DFT results

1. monoclinic PtScSi3 (space group P2/m, no. 10): DFT-r2SCAN CIE L* 75, a* (CIELAB colour) 1, colour coordinate b* 0.00, chroma (C*ab) 1